At the DFT-HSE06 level, a (10-10)-oriented Al1 B6 Hf2 surface (P6/mmm) (18.5 Å thick layer) (remark: doubtful: it includes the strain energy of another functional's geometry) shows a surface formation energy of 3.6 J/m^2.

According to rVV10, a neutral missing Rh atom in Al5 Rh1 Ti1 (P4/mmm) (28-atom cell, chemical potentials of the pure elements) (remark: doubtful: it includes the strain energy of another functional's geometry) has a defect formation energy of 2.7 eV.

At the v2-sregTM level, a (10-10)-oriented Ir1 La3 Mg3 Pd2 surface (P-62m) (13.0 Å thick layer) shows an E_vac − EF of 2.9 eV.

At the r2SCAN+rVV10 level, substitutional Ni on the Zn site (site 1 of 2) in monoclinic ZnAs2 (1 in every 8 substituted) (remark: doubtful: the moment doesn't fit the electron count, so bands are partly filled on this k-mesh) shows a calculated energy gap between occupied and unoccupied states of 0.000 eV.